First-principles data

At the MACE-MPA-0 (machine-learned potential) level, TaLa3O7 (C2221) shows a cell volume per atom of 15.5 A^3/atom.

According to r2SCAN, NbTaC (P-1) has a cell volume per atom of 14.0 A^3/atom.

According to LDA, Ga4In3P4As3 (R3m) has a cell volume per atom of 23.2 A^3/atom.

At the LDA level, VLiNaKTe4 (I-4) shows a cell volume per atom of 31.1 A^3/atom.

At the BEEF-vdW level, Mg4Zn2In (R-3m) shows a cell volume per atom of 21.8 A^3/atom.

At the r²SCAN+rVV10 level, Pb4CaS5 (Immm) shows a cell volume per atom of 25.6 A^3/atom.

According to PBEsol, HfScSbO6 (P312) has a cell volume per atom of 12.1 A^3/atom.

At the Stillinger-Weber (force field) level, Hg2SeTe (P3m1) (+1.5% [1-100] uniaxial strain) shows a cell volume per atom of 31.0 A^3/atom.